AM05 run on Ga3Cu2La in P6/mmm finished: density of states within about 0.2 eV of the Fermi level = 0.293 states/eV per atom, shear modulus (Hill average) = 55.79 GPa, Young's modulus (Hill average) = 142.2 GPa, elastic constant C11 = 156.2 GPa, elastic constant C12 = 74.64 GPa, elastic constant C13 = 71.68 GPa
AM05 run on CuAgCaSi2 in I-4m2, at 6 GPa finished: volume = 16.2 Å³ per atom
HSE12s run on In2SbP in P-4m2 finished: calculated band gap = 0.36 eV
vdW-DF2 run on Rh5Ru in P2/m finished: density of states within about 0.4 eV of the Fermi level = 1.543 states/eV per atom
r2SCAN+SOC run on V4Pt in R-3m finished: calculated band gap = 0.00 eV
DFT-LDA run on Ga7PAs6 in R3m finished: calculated band gap = 0.42 eV
r2SCAN meta-GGA run on Zn3Mg4O7 in I4/mmm, -4.5% biaxial strain in the (001) plane finished: strain normal to the (001) plane = 4.618 %
SG4 run on CdS in R3m finished: lowest optical phonon at the zone centre (negative if imaginary) = 36.72 cm⁻¹
HSE06+BSE run on LuInW2O8 in P-3m1 (remark: doubtful) finished: binding energy of the lowest direct exciton = 1.518 eV, energy of the lowest bright exciton = 3.834 eV, refractive index at 589 nm with excitons = 1.991
rVV10 run on Mg3S2Se in Immm finished: formation energy = -1.47 eV per atom
r2SCAN meta-GGA run on TiYPO in P4/nmm finished: density = 4.561 g/cm³, mean distance to the nearest neighbour = 2.352 Å, lattice constant a = 3.976 Å, lattice constant c = 8.462 Å, mean distance from the Ti site to its 4 nearest neighbours = 2.453 Å
HSE06 hybrid DFT run on Sn2LaKO6 in Imm2 finished: formation energy = -2.19 eV per atom
DFT (PBEsol) run on Ga2ZnGeN4 in I-42m, +1.5% biaxial strain in the (001) plane finished: volume = 11.5 Å³ per atom
DFT (PBEsol) run on Be3Zn2MgAs3H3 in R3 finished: density = 4.539 g/cm³, mean distance to the nearest neighbour = 1.825 Å, lattice constant a = 6.276 Å, lattice constant c = 13.19 Å, mean distance from Mg to its 3 nearest neighbours = 2.224 Å, mean distance from Zn to its 3 nearest neighbours = 2.116 Å
r2SCAN+D3(BJ)-ATM run on Hf2TiB6 in P6/mmm, on the lattice of ScHf2B6 finished: density of states within about 0.2 eV of the Fermi level = 0.115 states/eV per atom
r2SCAN meta-GGA run on Lu5YO9 in P31m finished: volume = 12.8 Å³ per atom